Calculated properties

ferroelectric LiNbO3 (space group R3c), Ag in an interstitial position (Ag(i)) by r2SCAN (remark: this charge state isn't settled) → distance from the Ag atom to its nearest neighbour, O (charge 0) 2.17 Å